DFT results

r²SCAN gives AlIn3Ga6P10 (space group P1) a volume per atom of 22 A^3/atom.
SOGGA predicts that Ir2Zn2B (space group P4/mbm) has an average DOS within approximately ±0.4 eV of the Fermi level of 0.331 states/eV per atom.